- rhombohedral ordered ZnSe₀.₈S₀.₂ (space group R3m): r2SCAN+rVV10 bulk modulus 70 GPa
- monoclinic Hg₃Sb₂As₄(201̄) surface (space group C2/c): r2SCAN+rVV10 work function 4.72 eV
- alpha-Ti₃AlC₂, no spin: r²SCAN volume 12.7 Å³ per atom
- Hf3SiC2 (space group P63/mmc): r²SCAN shear modulus 137 GPa, Young's modulus 332 GPa
- CuNiS2 (space group R3m): r2SCAN+rVV10 density 5.09 g/cm³, energy above competing phases 41 meV/atom, cohesive energy 4.16 eV/atom, states at Fermi level 0.51 per eV per atom
- monoclinic As₂TeSe₂ (space group C2/m): r²SCAN energy of the cheapest swap of two unlike atoms 0.71 eV
- orthorhombic Y₂PdGa (space group Pmma): r²SCAN volume 23.2 Å³ per atom
- rhombohedral Ba₉Y₂Si₆O₂₄(101̄4) surface (space group R3̄): r²SCAN surface energy 0.97 J/m²
- tetragonal BiAsO₄ (space group I4₁/amd): r²SCAN density 6.76 g/cm³, energy above competing phases 17 meV/atom, cohesive energy 4.16 eV/atom [measured: BiAsO4 (phase not stated): density = 7.14 g/cm³]
- BaSr2I6 (space group C2/c): HSE06 calculated band gap 4.98 eV
- pyrophanite (MnTiO₃) (space group R3̄): r2SCAN+U hole mass in the heaviest direction 9.22 mₑ, holes' distance to the next band at their edge 0.26 eV, holes' least distance to the next band, among the states near their edge 0.11 eV, distance from the holes' edge to the other spin's 0.00 eV
- Li8Fe4O11 (space group P1): r²SCAN net magnetic moment 0.00 μB per atom